When Mo3TiS7Te [#6] is calculated with r²SCAN+D3(BJ), the density is 5.014 g/cm³, the mean distance to the nearest neighbour is 2.426 Å, the lattice constant a is 5.646 Å, the lattice constant b is 3.247 Å, the lattice constant c is 12.42 Å and the β of the conventional cell is 90.10 °.
We ran r²SCAN on Ba2SeH2 [#139] (uniaxial [100] strain of -0.8%) and found that its theoretical band gap is 2.4 eV.
We ran HISS on Sc4P3S [Cmmm] and found that its volume is 18 Å³/atom.
When Ti2InN [#160] ((11-20)-plane biaxial strain: -3%) is calculated with LDA, the density of states within about 0.2 eV of the Fermi level is 0.555 states/eV per atom and the mean Fermi velocity is 2.694 10⁵ m/s.
We ran HSE06 on V4CoNi3Si4 [#25] (2 GPa) and found that its density of states within about 0.4 eV of the Fermi level is 0.303 states/eV per atom.
We ran r²SCAN-L on CeIrAl4Ga2 [#123] (1.5 GPa) and found that its volume is 18 Å³/atom.
When ScZn2Ga [#63] is calculated with r²SCAN, the volume is 17 Å³/atom.
We ran HSE06+D3(BJ) on C22H32Te4 [#2] (remark: doubtful: it includes the strain energy of another functional's geometry) and found that its energy of formation is 0.0 eV/atom.
When HfCo7 [P-6m2] is calculated with GGA-PBEsol, the net moment is 1.1 μB/atom. Measurements on HfCo7 (hexagonal) find a saturation moment per atom of 0.997 μB.
When Sr2ScFe3O9 [#164] (lattice parameters set to Sr2LaFe3O9 values) is calculated with r²SCAN, the density of states within about 0.4 eV of the Fermi level is 0.227 states/eV per atom, the spin polarisation near the Fermi level is -11.98 % and the largest spin moment on one atom is 3.600 μB.
When BaAlGeH [#156] (uniaxial [0001] strain of +1%) is calculated with TASK, the mean electron mass is 0.46 m_e.
When LiMgAsO4 [#82] is calculated with GGA-PBEsol (remark: without LO-TO splitting), the top optical phonon is 804 cm-1.